Calculated properties

When Na2Pb(BO3)2 in R-3 is calculated with r²SCAN, the electron effective mass is 0.68 m0.
We ran r²SCAN on Pd3AgAu12 in P4/mmm and found that its calculated band-gap energy (incl. SOC) is 0.00 eV.
We ran r²SCAN on CsNaSnF6 in Pbcn and found that its calculated smallest direct gap is 6.42 eV and its calculated band-gap energy (incl. SOC) is 6.42 eV.
When ErNiGa in Pnma is calculated with r²SCAN, the unscreened intraband plasma energy is 3.66 eV, the lowest of the three principal unscreened plasma energies is 2.92 eV, the energy of the lowest plasmon mode is 14.49 eV, the plasmonic quality factor −ε1/ε2 at 633 nm is 0.15, the solar absorptance αs (opaque) is 40 % and the visible transmittance T_vis at a film thickness of 10 nm is 28 %.